r²SCAN+rVV10 predicts that ZnEt2 adsorbed on bare rutile TiO2(110) (coverage 0.87 per nm², intact) (remark: not checked against measurements; depends on the slab's thickness; at best metastable, as a reacted form is lower in r2SCAN+rVV10) has a ΔE$_{ads}$ (negative means binding) of -1.04 eV.